r2SCAN+rVV10 gives CrZr2AsSe4 (P3m1) a volume of 23.3 Å³ per atom.

r2SCAN meta-GGA gives GaHfBO5 (P2_1/c) a volume of 10.5 Å³ per atom.

r2SCAN+rVV10 predicts that Co3MnSe4 (P4/nmm) has a volume of 18.9 Å³ per atom.

r2SCAN meta-GGA predicts that Ga2GeO5 (P2/m) has a volume of 10.5 Å³ per atom.

r2SCAN meta-GGA gives SrMo2O4 (Pmmn) a volume of 12.5 Å³ per atom.

r2SCAN+rVV10 gives RuPoBr6 (P-1) a volume of 31.7 Å³ per atom.

r2SCAN+rVV10 predicts that BeP (P4_2/mnm) has a volume of 14.3 Å³ per atom.

r2SCAN meta-GGA predicts that AlGe3N5 (P6_3/mmc) has a volume of 12.2 Å³ per atom.